Formula & Space group & Case & Functional & Remark & Result \\
\hline
Pt & Fm$\bar{3}$m & in shear on (110) along [001], other stresses relaxed & r2SCAN meta-GGA & a lower, probably false magnetic state was set aside & relative volume change at 1.4% shear strain 0.0 %; relative volume change at 3.5% shear strain 0.1 % \\
aluminum nitride AlN & P6$_3$mc & periodically ordered alloy containing 1 Ga_Al per 8 Al lattice sites, wurtzite structure, neutral Al7GaN8 cell of symmetry P3m1, in shear on (10-10) along [-12-10], other stresses relaxed & r2SCAN meta-GGA & - & relative volume change at 21% shear strain -1.9 %; relative volume change at 24.5% shear strain -2.8 %; relative volume change at 26.2% shear strain -3.4 %; relative volume change at 28% shear strain -4.2 % \\